{"formula": "Si dangling bond (backed by three Si) with added NH2 near the interface of nitrided SiO2 on Si(001)", "case": "1.4 Å into the Si from interface 1", "xc": "HSE06 hybrid DFT", "remark": "one site in one model; shallow levels aren't counted; a lower structure may be missing; its depth differs with its charge", "Fermi-level-independent charge state within the band gap of Si [e]": 0.00}